InGaZnO₄ with an amorphous structure, H atom (neighbours Zn at 1.78 Å (which has 4 O), Zn at 1.84 Å (4 O); nearest O at 2.36 and 2.58 Å) with the most spin in its sphere at an O vacancy holding two H (charge +1; as two H on metals; the missing O was bonded to 2 In, 1 Ga and 1 Zn; nearest metals Ga at 2.1 Å, In at 2.2 Å, Zn at 2.3 Å, In at 2.5 Å and Zn at 3.2 Å) by HSE06 on r2SCAN geometries (remark: a learned potential made the glass; the structure isn't a minimum in HSE06; this form is never the stable one in HSE06) → isotropic part of the ¹H hyperfine tensor 849 MHz, principal hyperfine parameter A_ii of ¹H (smallest in magnitude) 847 MHz, ¹H A-tensor principal value (middle by absolute value) 850 MHz, ¹H hyperfine coupling tensor principal component (largest in magnitude) 851 MHz
amorphous oxide with a metal composition of In:Ga:Zn = 1:1:2, H atom (neighbours Zn at 2.20 Å (which has 4 O), In at 2.25 Å (5 O); nearest O at 1.83 and 2.63 Å; H at 0.787 Å) at an O vacancy holding two H (charge +1; as H2; the missing O was bonded to 2 In and 2 Zn; nearest metals In at 2.1 Å, Zn at 2.3 Å, In at 2.6 Å, Zn at 3.0 Å and Ga at 3.4 Å) by LAK on r2SCAN geometries (remark: not checked against measurements; a learned potential made the glass; it may ionize in a larger cell; this form is never the stable one in HSE06) → isotropic part of the ¹H hyperfine tensor 150 MHz, principal hyperfine parameter A_ii of ¹H (smallest in magnitude) 148 MHz, ¹H A-tensor principal value (middle by absolute value) 150 MHz, ¹H hyperfine coupling tensor principal component (largest in magnitude) 152 MHz
In-Zn-O in the amorphous phase (In:Zn at. ratio 1:2), H atom (neighbours Zn at 1.62 Å (which has 3 O), Zn at 1.64 Å (3 O); nearest O at 2.60 and 2.81 Å) at an O vacancy holding one H (charge 0; as H on metal; the missing O was bonded to 3 Zn; nearest metals Zn at 1.6 Å, Zn at 1.7 Å, Zn at 2.8 Å, Zn at 3.1 Å and In at 3.2 Å) by LAK on r2SCAN geometries (remark: not checked against measurements; a learned potential made the glass; this form is never the stable one in HSE06) → isotropic part of the ¹H hyperfine tensor 8.8 MHz, principal hyperfine parameter A_ii of ¹H (smallest in magnitude) 7.3 MHz, ¹H A-tensor principal value (middle by absolute value) 7.5 MHz, ¹H hyperfine coupling tensor principal component (largest in magnitude) 11.7 MHz
amorphous oxide with a metal composition of In:Ga:Zn = 3:1:1, H that isn't a hydroxyl's at an O vacancy holding one H (charge 0; with one electron trapped on metals) by r²SCAN (remark: not checked against measurements; a learned potential made the glass; such forms are almost never the stable ones; most sites may ionize in a larger cell) → site-averaged isotropic hyperfine constant of ¹H (5 sites) 81 MHz, min a_iso(¹H) over 5 sites 35 MHz, max. a_iso(¹H) over 5 sites 124 MHz, spread (1 s.d.) of the isotropic hyperfine constant a_iso of ¹H among 5 sites 37 MHz
amorphous oxide with a metal composition of In:Ga:Zn = 1:1:4, H atom (neighbours Zn at 1.67 Å (which has 3 O), Zn at 1.70 Å (4 O); nearest O at 2.57 and 2.63 Å) at interstitial H (charge 0; as H on metal; nearest metals Zn at 1.7 Å, Zn at 1.7 Å, Zn at 3.3 Å, Ga at 3.4 Å and In at 3.5 Å) by LAK on r2SCAN geometries (remark: a learned potential made the glass; the structure isn't a minimum in HSE06; this form is never the stable one in HSE06) → isotropic part of the ¹H hyperfine tensor 418 MHz, principal hyperfine parameter A_ii of ¹H (smallest in magnitude) 417 MHz, ¹H A-tensor principal value (middle by absolute value) 418 MHz, ¹H hyperfine coupling tensor principal component (largest in magnitude) 420 MHz
amorphous In-Ga oxide (In:Ga = 1:5), H atom (no metal; nearest O at 2.12 and 2.59 Å) with the most spin in its sphere at interstitial H (charge 0; as unbonded H; nearest metals Ga at 2.2 Å, Ga at 2.9 Å, Ga at 3.0 Å, Ga at 3.1 Å and Ga at 3.1 Å) by LAK on r2SCAN geometries (remark: a learned potential made the glass; this form is never the stable one in HSE06) → isotropic part of the ¹H hyperfine tensor 1237 MHz, principal hyperfine parameter A_ii of ¹H (smallest in magnitude) 1232 MHz, ¹H A-tensor principal value (middle by absolute value) 1236 MHz, ¹H hyperfine coupling tensor principal component (largest in magnitude) 1243 MHz
amorphous Ga-Zn oxide (Ga:Zn = 5:1), H atom (no metal; nearest O at 2.62 and 2.70 Å; H at 0.746 Å) at an O vacancy holding two H (charge +1; as H2; the missing O was bonded to 3 Ga; nearest metals Ga at 1.7 Å, Ga at 2.6 Å, Ga at 2.8 Å, Ga at 2.9 Å and Ga at 3.4 Å) by HSE06 on r2SCAN geometries (remark: not checked against measurements; a learned potential made the glass; this form is never the stable one in HSE06) → isotropic part of the ¹H hyperfine tensor 10.2 MHz, principal hyperfine parameter A_ii of ¹H (smallest in magnitude) 8.3 MHz, ¹H A-tensor principal value (middle by absolute value) 8.9 MHz, ¹H hyperfine coupling tensor principal component (largest in magnitude) 13.4 MHz
amorphous oxide with a metal composition of In:Ga:Zn = 1:3:6, H atom (neighbours Zn at 1.59 Å (which has 3 O), Zn at 1.73 Å (4 O), Ga at 2.13 Å (3 O); nearest O at 2.43 and 2.59 Å) at an O vacancy holding one H (charge 0; as H on metal; the missing O was bonded to 1 Ga and 2 Zn; nearest metals Ga at 1.7 Å, Zn at 1.8 Å, Zn at 2.2 Å, Zn at 2.6 Å and Ga at 3.2 Å) by r²SCAN (remark: not checked against measurements; a learned potential made the glass; this form is never the stable one in HSE06) → isotropic part of the ¹H hyperfine tensor 216 MHz, principal hyperfine parameter A_ii of ¹H (smallest in magnitude) 212 MHz, ¹H A-tensor principal value (middle by absolute value) 214 MHz, ¹H hyperfine coupling tensor principal component (largest in magnitude) 222 MHz
Ga-Zn-O in the amorphous phase (Ga:Zn at. ratio 2:1), H atom (neighbours Ga at 1.56 Å (which has 3 O), Zn at 1.95 Å (4 O); nearest O at 2.40 and 2.62 Å) at an O vacancy holding one H (charge 0; as H on metal; the missing O was bonded to 2 Ga and 1 Zn; nearest metals Zn at 1.6 Å, Ga at 1.9 Å, Ga at 2.2 Å, Zn at 3.3 Å and Zn at 3.6 Å) by r²SCAN (remark: not checked against measurements; a learned potential made the glass; this form is never the stable one in HSE06) → isotropic part of the ¹H hyperfine tensor 7.5 MHz, principal hyperfine parameter A_ii of ¹H (smallest in magnitude) 5.9 MHz, ¹H A-tensor principal value (middle by absolute value) 6.7 MHz, ¹H hyperfine coupling tensor principal component (largest in magnitude) 9.9 MHz
Ga₂O₃ with an amorphous structure, H atom (neighbours Ga at 1.65 Å (which has 4 O), Ga at 1.70 Å (4 O); nearest O at 2.35 and 2.46 Å) at an O vacancy holding one H (charge 0; as H on metal; the missing O was bonded to 3 Ga; nearest metals Ga at 1.7 Å, Ga at 1.8 Å, Ga at 2.4 Å, Ga at 3.0 Å and Ga at 3.2 Å) by HSE06 on r2SCAN geometries (remark: not checked against measurements; a learned potential made the glass; this form is never the stable one in HSE06) → isotropic part of the ¹H hyperfine tensor -0.1 MHz, principal hyperfine parameter A_ii of ¹H (smallest in magnitude) -0.8 MHz, ¹H A-tensor principal value (middle by absolute value) -1.2 MHz, ¹H hyperfine coupling tensor principal component (largest in magnitude) 1.8 MHz
amorphous oxide with a metal composition of In:Ga:Zn = 2:1:1, H atom (neighbours Zn at 1.67 Å (which has 4 O), In at 1.94 Å (4 O); nearest O at 2.53 and 2.73 Å; H at 2.11 Å) at an O vacancy holding two H (charge +1; as two H on metals; the missing O was bonded to 1 In, 1 Ga and 2 Zn; nearest metals In at 1.8 Å, Zn at 2.2 Å, Zn at 2.2 Å, Ga at 2.3 Å and Zn at 3.5 Å) by r²SCAN (remark: a learned potential made the glass; the structure isn't a minimum in HSE06; this form is never the stable one in HSE06) → isotropic part of the ¹H hyperfine tensor 461 MHz, principal hyperfine parameter A_ii of ¹H (smallest in magnitude) 460 MHz, ¹H A-tensor principal value (middle by absolute value) 461 MHz, ¹H hyperfine coupling tensor principal component (largest in magnitude) 463 MHz
amorphous oxide with a metal composition of In:Ga:Zn = 2:3:1, H atom (neighbours Ga at 1.61 Å (which has 3 O), In at 2.08 Å (5 O); nearest O at 2.65 and 2.67 Å) at an O vacancy holding one H (charge 0; as H on metal; the missing O was bonded to 2 In, 1 Ga and 1 Zn; nearest metals In at 1.9 Å, In at 2.0 Å, In at 2.6 Å, In at 2.8 Å and Ga at 3.4 Å) by LAK on r2SCAN geometries (remark: not checked against measurements; a learned potential made the glass; this form is never the stable one in HSE06) → isotropic part of the ¹H hyperfine tensor 9.5 MHz, principal hyperfine parameter A_ii of ¹H (smallest in magnitude) 8.2 MHz, ¹H A-tensor principal value (middle by absolute value) 8.7 MHz, ¹H hyperfine coupling tensor principal component (largest in magnitude) 11.8 MHz